DFT-HSE06 predicts that substitutional vanadium on the Al site in wurtzite AlN in P6_3mc (charge 0, spin 1, about C3v symmetry, nucleus: Al with 4 N at 1.88 to 1.90 Å, 3.13 Å from the atom with the most spin, mean of 6 alike) has a ²⁷Al quadrupolar coupling constant of 1.75 MHz, a ηQ of 0.41, an atomic spin population (Voronoi partitioning) of 0.005 electrons, a spin-up minus spin-down s occupation in the atom's PAW sphere of 0.002 electrons and a p-orbital spin population in the atom's PAW sphere of 0.002 electrons.